| formula | space group | case | theory | remark | result |
|---|---|---|---|---|---|
| NbVO₅ | Pc | - | r2SCAN | - | volume per atom 12 Å3/atom |
| Y5Fe2Ni | P3m1 | - | r2SCAN | - | elastic shear modulus 21 GPa; elastic modulus (E) 56 GPa |
| Ag3O | R-3 | - | r2SCAN | - | formation energy from the elements -0.1 eV/atom |
| TiNbMn₄ | P6₃mc | spin-unpolarized | r2SCAN | - | formation energy from the elements 0.1 eV/atom |
| As₂O₃ | R3m | - | r2SCAN+U | - | magnetic moment per atom 0.0 μB per atom |
| Ni₂InSb₃ | Imm2 | - | r2SCAN+rVV10 | - | formation energy from the elements -0.2 eV/atom |
| (111) Bi₂UO₆ surface | P2₁/c | - | r2SCAN | perhaps lowered by a distortion | specific surface energy 0.7 J/m^2 |
| TaCuSi | Pnma | - | a learned potential, on a structure that the potential relaxed and DFT didn't | - | V_MLIP (MLIP-relaxed geometry, not DFT-relaxed) 13.76 Å3/atom; energy of formation ΔEf from a machine-learned interatomic potential at the geometry optimized with that potential rather than DFT -0.392 eV/atom; energy relative to competing phases from a machine-learning potential, on a geometry optimized with the potential but not with DFT 24 meV per atom |